DFT results

product complex of the gas-phase abstraction Mo(PhMe)2 + OH → Mo(cyclo[C(CH2)CHCHCHCHCH])(PhMe) + H2O, spin-1/2 state; ωB97X-D3(BJ); entropy with respect to the infinitely separated reactants (298 K, 1 bar) -112.4 J/(mol K); Hirshfeld partial charge summed over the first reactant's atoms 0.16 e; net unpaired spin population on the atoms from the first reactant 1.00
a shorted capacitor of monoclinic (P21/c) ZrO2 (001) between O-ended IrO2(100) electrodes, 8 cation planes thick, clamped to the polar phase's lattice, twofold axis a along the polar phase's long axis, rutile IrO2 strained to fit the film, single domain, at the wider of its two interfaces; r2SCAN+rVV10 (remark: not checked against measurements; an electrode reconstructed; the film reconstructed here); areal density of contacts between oxygen in the film and iridium in the electrode 7.5 per nm²; shortest distance from a film oxygen atom to an electrode iridium atom 1.95 Å; mean interfacial bond length between film O and electrode Ir 2.04 Å; areal density of contacts between zirconium in the film and oxygen in the electrode 10.0 per nm²; shortest distance from a film zirconium atom to an electrode oxygen atom 2.08 Å; mean interfacial bond length between film Zr and electrode O 2.29 Å
Mo(110), with half a layer of O in threefold hollows (2×1), C atom (in C13H17HfO; bonded to 3 H and C; 3.0 Å above the adsorbate-free surface's top heavy atom) of reacted Hf(MeCp)2Me(OMe) (split into C13H17HfO (on Mo and O) and CH3 (on Mo)), coverage 0.55 per nm²; r2SCAN+rVV10 (remark: other products may be lower); carbon–hydrogen bond length 1.09 Å; bonded C–C distance 1.49 Å
reactant complex of the gas-phase ligand exchange Nb((CH3)3CN)(N(CH3)2)3 + Zn(C2H5)2 → Nb((CH3)3CN)(N(CH3)2)2(C2H5) + Zn(N(CH3)2)(C2H5), spin-zero state; PBE0-D3(BJ)//ωB97X-D3(BJ) (remark: not checked against measurements); enthalpy relative to the separated reactants at 298 K -45.5 kJ mol⁻¹
monoclinic hafnium oxide (space group P21/c, No. 14), Ta–La complex (Ta_{Hf}–La_{Hf}), charge -1, spin 1/2, about C1 symmetry, nucleus: La with 7 O at 2.25 to 2.45 Å, part of the defect, 3.35 Å from the atom with the most spin; DD-PBE0 on HSE06 geometries; net spin within the atom's Voronoi cell 0.002 electrons
amorphous 1:2:1 indium-gallium-zinc oxide, In atom (neighbours O at 2.11, 2.12, 2.17, 2.24 and 2.44 Å; nearest metal Ga at 3.10 Å; 2.47 Å from the defect) at an O vacancy with one H 3.4 Å away (charge 0; as H on metal; the missing O was bonded to 1 In, 2 Ga and 1 Zn; the metals nearest to the vacant site are In at 1.8 Å, Zn at 2.0 Å, Ga at 2.5 Å, Ga at 3.2 Å and Ga at 3.3 Å); HSE06 on r2SCAN geometries (remark: a learned potential made the glass; this form is never the stable one in HSE06); l = 0 component of the spin population in the atom's PAW augmentation sphere 0.001 electrons; p-orbital spin population in the atom's PAW sphere 0.001 electrons; n_d↑ − n_d↓ in the atom's PAW sphere 0.000 electrons
the reaction CO* → C* + O* on Al-terminated RuAl(100) precovered with 11.2 CO per nm², 1.07 nm² cell; rev-vdW-DF2 (remark: the surface itself rearranges); transition-state C–O bond length for the bond being broken 1.90 Å; magnitude of the TS imaginary frequency with the slab atoms held fixed 269 cm-1; Q_ads^TS (Bader, net) -2.37 e; zero-point energy contribution to the forward activation barrier 0.01 eV
Re4 on S-deficient monolayer MoS2 (freestanding, one S vacancy per 16 top S sites), most favorable adsorption geometry found, cluster unreacted with the surface; rev-vdW-DF2 (remark: the same calculation in r2SCAN+rVV10 missed its lab check; each separated part has a vacancy of its own; rests on an intact structure that is metastable against reacting with the surface); E_b/n relative to isolated adatoms (positive = attractive) 0.89 eV; E_(N−1) + E_1 − E_N (adsorbed clusters and isolated adatom) 2.56 eV; energy required to break up into separate 2- and 2-atom clusters on the surface 2.68 eV
amorphous In-Zn oxide (In:Zn = 1:2), O atom (bonded to 1 In and 4 Zn; to 1 In and 3 Zn without the defect; 3.80 Å from the defect) at an O vacancy (charge +2; the missing O was bonded to 2 In and 2 Zn; nearest metals In at 2.4 Å, Zn at 2.5 Å, Zn at 2.7 Å, In at 2.8 Å and Zn at 2.9 Å); DFT-r2SCAN (remark: such values missed their lab check; a learned potential made the glass; includes a lasting rearrangement of the glass); nuclear quadrupole coupling constant C_Q of ¹⁷O -2.24 MHz; EFG asymmetry parameter η 0.43
polar Pca2₁ phase of ZrO2 with 12.5 cat.% Ce, (001) film with ε_xx = ε_yy = -2% in the film plane, one Zr28Ce4O64 SQS supercell, homogeneous reversal, former spacer layers carrying the polarization afterwards and former polar layers acting as spacers; DFT-r2SCAN (remark: not checked against measurements); activation barrier for ferroelectric switching 25.6 meV per formula unit; relative energy of the reversed state (initial state = 0, dopants not redistributed) 6.6 meV per formula unit; ferroelectric polarization P_s along c, half of the total reversal 2P_s 51.7 μC/cm2
the gas-phase protolysis Nb(CH3O)Cl4 + CH3OH → Nb(CH3O)2Cl3 + HCl; transition-state theory with Eckart tunneling on ωB97M-V//ωB97X-D3(BJ) (remark: this method missed its lab check on rates; overstated, as the saddle lies below the reactants); log10 of the per-collision reaction probability at 100 °C in the high-pressure limit -4.4; log10 of the per-collision reaction probability at 200 °C in the high-pressure limit -4.6; log10 of the per-collision reaction probability at 300 °C in the high-pressure limit -4.8; log10 of the per-collision reaction probability at 400 °C in the high-pressure limit -4.8
aqueous oxidation of the Si-Sb bond of SiF3-SbH2 (a cluster model of antimony-doped silicon) by H2O2, 1 M etchant, +3 explicit H2O, multi-step oxidation; PBE0-D3(BJ)/SMD//B3LYP-D4 (remark: this method missed its lab check; the change with temperature is unreliable); log₁₀(k_TST/s⁻¹) per bond (80 °C, [etchant] = 1 M) 4.9
Ga-Zn-O in the amorphous phase (Ga:Zn at. ratio 1:5), O atom (bonded to 4 Zn; 3.30 Å from the defect) at an O vacancy holding two H (charge 0; as two H on metals; the missing O was bonded to 4 Zn; nearest metals Zn at 2.0 Å, Zn at 2.1 Å, Zn at 2.4 Å, Zn at 2.8 Å and Zn at 2.9 Å); DFT-r2SCAN (remark: not checked against measurements; a learned potential made the glass; includes a lasting rearrangement of the glass; with the core hole its sign may differ); O 1s XPS binding energy shift (initial-state approximation) referenced to the mean of all O sites in the defect-free film 0.36 eV; initial-state O 1s core-level binding energy shift relative to the same atom in the defect-free structure 0.28 eV
near-interface H interstitial at Al2O3 on In0.5Ga0.5As(110), 0.1 Å into the amorphous Al2O3 from interface 2, the lower (110) face of In0.5Ga0.5As against Al2O3, bonded to 1 As at charge +1, bonded to 1 As at charge -1; DFT-HSE06 (remark: one site in one model; one charge is only metastable; not converged with the cell's size; this method missed its lab check); energy of the 0/-1 transition level relative to the valence-band edge of In0.5Ga0.5As -0.62 eV; depth of the (0/-1) level below the In0.5Ga0.5As conduction band minimum 1.14 eV; (0/-1) charge transition level above the VBM of amorphous Al2O3 2.66 eV; trap level (0/-1) below E_C of a-Al2O3 2.78 eV
polar o-Hf0.5Zr0.5O2 co-doped on the cation sublattice with Ba (6.25%) and W (6.25%), 0 GPa, Hf14Zr14Ba2W2O64 quasirandom supercell, single configuration; DFT-HSE06 (remark: not checked against measurements); theoretical E_gap (counting any defect levels) 4.11 eV
single arsenic vacancy near the interface of fully strained In0.5Ga0.5As on (001)-oriented InP, 0.8 Å deep in In0.5Ga0.5As from interface 1, site coordinated by 1 Ga and 3 In; DFT-HSE06 (remark: one site in one model); total spin magnetisation in charge state -2 1 μ_B; min. Ga-In distance across vacancy (charge state -2) 2.99 Å; Hirshfeld spin moment of the In atom carrying the most spin, charge state -2 0.18 μ_B
first intermediate in the aqueous cleavage of the Ge-Si bond of GeH3-SiH3 (a cluster model of SiGe) by F⁻ with NH4⁺, 3 further explicit waters, etchant at 1 mol/L, its parts already together, direct path with no adduct; at this point: with the bond broken and a new group on the center; B3LYP-D4/C-PCM; r(Ge–Si_leaving) 3.536 Å; d(Ge–F) of the new bond 1.855 Å; angle of the new bond relative to the bond to the leaving group 161 °
layered hexagonal (held flat) ZnO with S on 2.08% of the anion sites, stress-free, Zn48O47S cell; DFT-PBEsol (remark: not checked against measurements); energy above the wurtzite phase 128.0 meV per formula unit
SiH4 adsorbed on Si-terminated IrSi(011) (axes b < a < c) precovered with 2.5 CH2CHCH2 per nm², cell cross-section 1.57 nm^2; optB88-vdW//rev-vdW-DF2 (remark: the same calculation in rev-vdW-DF2 missed its lab check on clean surfaces); adsorbate binding energy (negative = attractive) -0.32 eV
lone W atom adsorbed on Au(111) with both in-plane lattice constants expanded by 1.5%; transition-state theory on PBEsol with r2SCAN+rVV10's prefactor (remark: not checked against measurements; the adatom is metastable, as it's lower once it enters or rearranges the surface; only a scale, as the barrier is under 3 kT); hopping rate per path in the easiest direction at 400 °C 2.2e+11 s⁻¹
gas-phase formation of CH3B(CH3)PH2 and CH4 from B(CH3)3 and PH3 by protonolysis; transition-state theory with Eckart tunneling on ωB97M-V//ωB97X-D3(BJ) (remark: this method missed its lab check on rates); log10(k_∞/cm³ molecule⁻¹ s⁻¹) at 100 °C -31.4; log10(k_∞/cm³ molecule⁻¹ s⁻¹) at 200 °C -27.7; log10(k_∞/cm³ molecule⁻¹ s⁻¹) at 300 °C -25.2; log10(k_∞/cm³ molecule⁻¹ s⁻¹) at 400 °C -23.4
gas-phase ligand-exchange reaction Co(CH2CHCH2)(CO)3 + AlI3 → CoI(CO)3 + Al(CH2CHCH2)I2; PBE0-D3(BJ)//ωB97X-D3(BJ) (remark: not checked against measurements); Δ_rH(298 K) 32.1 kJ mol⁻¹
α-cristobalite SiO2(101) slab with 4.9 single Si–OH groups per square nanometer of surface, reaction O-Ti(OMe)3* + H2O → O-Ti(OH)(OMe)2* + MeOH (co-reactant's ligand exchange; following O-H* + Ti(OMe)4 → O-Ti(OMe)3* + MeOH; the grafted Ti is bonded to one O and one OH of the surface), slab area 1.63 nm² per cell; transition-state theory on RPBE//r2SCAN+rVV10 (remark: r2SCAN+rVV10 missed its lab check on barriers); log10 of the reaction rate per free site (s⁻¹) from the gas phase at 1 Torr and 200 °C 1.8; log10 of the reaction rate per free site (s⁻¹) from the gas phase at 1 Torr and 300 °C 1.7; log10 of the reaction rate per free site (s⁻¹) from the gas phase at 1 Torr and 400 °C 1.6; log10 of the rate constant (s⁻¹) for reaction from the adsorbed state at 100 °C 9.9; log10 of the rate constant (s⁻¹) for reaction from the adsorbed state at 200 °C 10.3; log10 of the rate constant (s⁻¹) for reaction from the adsorbed state at 300 °C 10.6
In-Ga-O in the amorphous phase (In:Ga at. ratio 3:1), In atom (bonded to 6 O; 2.00 Å from the defect) at an O vacancy (charge +2; the missing O was bonded to 3 In and 1 Ga; nearest metals In at 2.0 Å, In at 2.0 Å, Ga at 2.2 Å, In at 2.6 Å and Ga at 3.7 Å); DFT-r2SCAN (remark: not checked against measurements; a learned potential made the glass; without the cell's charged background, about 0.2 eV higher per unit of positive charge; with the core hole its sign may differ); In 1s XPS binding energy shift (initial-state approximation) referenced to the mean of all In sites in the defect-free film -0.19 eV; initial-state In 1s core-level binding energy shift relative to the same atom in the defect-free structure 0.03 eV
In-Zn-O in the amorphous phase (In:Zn at. ratio 5:1), O atom (bonded to 2 In and 2 Zn; 3.04 Å from the defect) at an O vacancy (charge +2; the missing O was bonded to 2 In and 1 Zn; nearest metals Zn at 2.1 Å, In at 2.5 Å, In at 2.5 Å, Zn at 2.6 Å and In at 3.4 Å); DFT-r2SCAN (remark: such values missed their lab check; a learned potential made the glass); nuclear quadrupole coupling constant C_Q of ¹⁷O -3.15 MHz; EFG asymmetry parameter η 0.72
aqueous conversion of [Ru(C5H7O2)(OH)3(H2O)] (octahedral, triplet, ligand bound by 2 carbonyl O) to [Ru(C5H7O2)(OH)3(H2O)] (octahedral, singlet, ligand bound by 2 carbonyl O), ligand, in any protonation state: acetylacetonate; ωB97M-V/SMD//B3LYP-D4 with no outer waters (remark: not checked against measurements); standard Gibbs free energy change at 25 °C 22.3 kJ mol⁻¹
gas-phase ligand-exchange reaction HfF4 + SiH2I2 → HfF3I + SiH2FI; transition-state theory with Eckart tunneling on ωB97M-V//ωB97X-D3(BJ) (remark: not checked against measurements); log10 of the per-collision reaction probability at 100 °C in the high-pressure limit -9.5; log10 of the per-collision reaction probability at 200 °C in the high-pressure limit -8.6; log10 of the per-collision reaction probability at 300 °C in the high-pressure limit -8.0; log10 of the per-collision reaction probability at 400 °C in the high-pressure limit -7.5
copper (Cu) (space group Fm-3m, No. 225), Zr randomly substituted for Cu, defect-to-lattice-site ratio 12.0:100; LDA on PBEsol geometries; density of states at the Fermi level 0.45 states/(eV atom)
O-site vacancy in the amorphous phase of In2O3, mean of 13 O sites each with 4 In nearest neighbours, E_F = E_CBM, ½O2 reference; DFT-HSE06 (remark: a learned potential made the glass; not checked against measurements); formation energy in charge state +2 1.92 eV
reaction Ir(CH2CHCHCH2)(Cp)* → Ir(CH2CHCHCH2)* + (Cp)* on Ir(111) precovered with 5.6 CO per nm², cell cross-section 1.61 nm^2; harmonic transition-state theory on rev-vdW-DF2 (remark: this method missed its lab check on clean surfaces' barriers; the saddle is mainly another motion than the bond's breaking; may be too fast, as any rise to the separated fragments isn't counted); log10 of the forward rate coefficient in s⁻¹ at 200 °C 2.7; log10 of the forward rate coefficient in s⁻¹ at 300 °C 4.2; log10 of the forward rate coefficient in s⁻¹ at 400 °C 5.3
polar orthorhombic (Pca21) Hf0.5Zr0.5O2 with Y on 3.12% of the cation sites and F on 1.56% of the anion sites, stress-free, one quasi-random Zr16Hf15YO63F cell; r2SCAN+rVV10 (remark: not checked against measurements); orientationally averaged ε_∞ 4.84
periodic bulk crystal of BaF2 (space group Fm-3m), etch reaction BaF2(s) + H(Me2amd)(g) → BaF(Me2amd)(g) + HF(g) (Me2amd = N,N'-dimethylacetamidinate); rev-vdW-DF2//r2SCAN+rVV10 (remark: only r2SCAN+rVV10 has a lab check's verdict); overall reaction energy, normalized per atom removed 4.33 eV